DFT results

* barium hexafluorogermanate (R-3m, rhombohedral), substitutional gallium on the germanium site (Ga_Ge): r2SCAN with HSE06 band edges (remark: further charges may be stable) emission bandwidth at room temperature for electron capture by a center of charge 0 0.83 eV
* SbO2F (Cc), N on O's site, site 4a at 0.24 0.38 0.26: r2SCAN with HSE06 band edges (3+/2+) level relative to the valence band maximum 1.07 eV, (3+/2+) level's depth below the conduction band minimum 2.16 eV, (0/−) level relative to the valence band maximum 3.09 eV, (0/−) level's depth below the conduction band minimum 0.14 eV
* BaSc2Te4 (Pnma, orthorhombic), substitutional zirconium on the scandium site (Zr_Sc), Wyckoff 4c, x = 0.08, y = 0.25, z = 0.9: r2SCAN+rVV10 with HSE06 band edges no-phonon line energy for hole trapping by the defect in charge state 0 0.82 eV, Franck–Condon relaxation energy on hole trapping by the 0 charge state 0.13 eV, emission peak energy for radiative hole capture in charge state 0 0.69 eV, PL band width W(300 K) for hole capture by the 0 state 0.19 eV
* DyP5 (P21/m), (010) surface, ending in half a plane of DyP over P, from the bulk band edges: HSE (remark: 4f levels left out) conduction band minimum below the vacuum level 4.4 eV
* Nb3VSe6 (P6322): r²SCAN d_NN(V–Se) 2.55 angstrom, d_NN(Nb–Se) 2.60 angstrom
* (100)-oriented strontium dialuminate surface (Pmn2_1, orthorhombic), terminated by a half-occupied layer of SrO, with Al beneath, from the bulk band edges: HSE E_vac − E_VBM 7.3 eV
* ZnBr2 (I41/acd), Br vacancy, site 32g at 0.01 -0.0 0.88: HSE (+/−) level relative to the valence band maximum 2.88 eV, (+/−) level's depth below the conduction band minimum 1.63 eV
* (010)-oriented PZT 75/25 surface (Cm, monoclinic), terminated by a half-occupied layer of Pb2Zr2O2, with O beneath: r²SCAN E_surf 1.2 J m-2